Computed values

* rhombohedral ZnGeO3 (space group R3m, #160): r2SCAN+D3(BJ) density 5.425 g/cm³, mean distance to the nearest neighbour 1.909 Å, lattice constant a 3.073 Å, lattice constant c 20.89 Å, mean distance from the Ge site to its 6 nearest neighbours 1.985 Å